Computed values

With DFT (r2SCAN), we obtain for F segregant at the N-terminated Ru(0001)/TiN(111) coincidence interface (substitution at the most open Ru site, coverage one solute per 1.01 nm², 16 and 13 surface cells matched, relative rotation 13.9°, TiN strained 0.3% and 0.3%) (remark: not checked against measurements; an idealized interface, with no sites tried inside the TiN) a ΔE_seg (bulk Ru substitutional reference, negative = exothermic segregation) of -0.63 eV.
Calculations on S at the Ru(0001)/O-terminated α-quartz SiO₂(0001) coincidence interface (substitution at the most open Ru site, coverage one solute per 0.82 nm², 13 and 4 surface cells matched, relative rotation 13.9°, SiO₂ strained -0.9% and -0.9%) with DFT (r2SCAN) (remark: not checked against measurements; an idealized interface, with no sites tried inside the SiO2) yield a ΔE_seg (bulk Ru substitutional reference, negative = exothermic segregation) of -2.63 eV.
Calculations on sulfur at the Σ13 (314̄0)[0001] symmetric tilt boundary of hexagonal close-packed Ru (one solute per 0.83 nm² of boundary area) with RPBE (remark: the same calculation in r2SCAN missed its lab check) yield an energy change on moving the solute from a substitutional site in bulk Ru to the most stable segregation site of -2.18 eV.
With DFT (r2SCAN), we obtain for aluminum segregated at the Ru(0001)∥N-terminated WC-type TaN(0001) coincidence interface (substituting on the most compressed Ru site, one solute atom per 1.01 nm², matched at 16:13 surface cells, rotated by 13.9°, TaN strained by 2.2% and 2.2%) (remark: not checked against measurements; an idealized interface, with no sites tried inside the TaN) a ΔE_seg (bulk Ru substitutional reference, negative = exothermic segregation) of -0.83 eV.